Simulation summary

MnCuP4 (P2/m) was studied in SevenNet-l3i5 (machine-learned potential) (remark: without LO-TO splitting), where its ω_max(Γ) equals 401 cm^-1.
Ag4HfTe3S (Cm) was studied in SevenNet-0+D3(BJ) (machine-learned potential) (remark: without LO-TO splitting), where its ω_max(Γ) equals 342 cm^-1.
Within PET-OMAD-S (machine-learned potential), K2AuBi (Cmcm) (remark: without LO-TO splitting) is found to have an ω_max(Γ) of 154 cm^-1.
ZrMo2O8 (Pmn21) (+2% uniaxial strain along [010]) was studied in GGA-PBEsol (remark: without LO-TO splitting), where its ω_max(Γ) equals 997 cm^-1.
Ga3AlN4 (R3m) (uniaxial strain ∥ [11-20]: -1.6%) was studied in GFN1-xTB (tight binding) (remark: without LO-TO splitting), where its ω_max(Γ) equals 529 cm^-1.
Within LDA, Ag2ZnPbS4 (I-4) (remark: without LO-TO splitting) is found to have an ω_max(Γ) of 311 cm^-1.
Within HSE, Pd3In (Pm-3m) (remark: without LO-TO splitting) is found to have an ω_max(Γ) of 193 cm^-1.
Within GGA-PBEsol, Mg2HgZn3Te6 (P3m1) (remark: without LO-TO splitting) is found to have an ω_max(Γ) of 284 cm^-1.
Within GGA-PBEsol, orthorhombic CsPbBr3 (Pnma) (remark: without LO-TO splitting) is found to have an ω_max(Γ) of 145 cm^-1.
BaCF (C2/m) was studied in r²SCAN+D3(BJ)-ATM (remark: without LO-TO splitting), where its ω_max(Γ) equals 1913 cm^-1.
Within GGA-PBEsol, PtIn6 (P4/mmm) (remark: without LO-TO splitting) is found to have an ω_max(Γ) of 148 cm^-1.
ZrVS3Se (P3m1) (at the lattice parameters of ZrSnS3Se) was studied in r²SCAN+rVV10 (remark: without LO-TO splitting), where its ω_max(Γ) equals 332 cm^-1.
BaPt2As (I-42d) was studied in r²SCAN (remark: without LO-TO splitting), where its ω_max(Γ) equals 316 cm^-1.
Within GGA-PBEsol, Ba2LaNbO6 (R-3) (remark: without LO-TO splitting) is found to have an ω_max(Γ) of 754 cm^-1.
Within PBEsol+D3(BJ), SrCuP (F-43m) (remark: without LO-TO splitting) is found to have an ω_max(Γ) of 290 cm^-1.
MgAl2GeO6 (R3) was studied in SevenNet-l3i5 (machine-learned potential) (remark: without LO-TO splitting), where its ω_max(Γ) equals 704 cm^-1.
A15 V3Sn (Pm-3n) (-0.5% biaxial strain in the (001) plane) was studied in CHGNet 0.3.0 (machine-learned potential) (remark: without LO-TO splitting), where its ω_max(Γ) equals 216 cm^-1.
Within r²SCAN, HfTa2 (P6/mmm) (remark: without LO-TO splitting) is found to have an ω_max(Γ) of 150 cm^-1.
HfTiRuN3 (I4mm) was studied in MACE-MPA-0 (machine-learned potential) (remark: without LO-TO splitting), where its ω_max(Γ) equals 470 cm^-1.
Within SevenNet-l3i5 (machine-learned potential), TiNi4Pt (F-43m) (remark: without LO-TO splitting) is found to have an ω_max(Γ) of 416 cm^-1.
Rh3CuAl4 (P4/mmm) was studied in r²SCAN (remark: without LO-TO splitting), where its ω_max(Γ) equals 402 cm^-1.
Ta2CoAl3 (R-3m) (uniaxial strain ∥ [11-20]: +0.5%) was studied in r²SCAN (remark: without LO-TO splitting), where its ω_max(Γ) equals 553 cm^-1.
Zn3CdIn2P2N8 (P1) was studied in GGA-PBEsol (remark: without LO-TO splitting), where its ω_max(Γ) equals 909 cm^-1.
V2Fe (Cmcm) was studied in MACE-MPA-0 (machine-learned potential) (remark: without LO-TO splitting), where its ω_max(Γ) equals 253 cm^-1.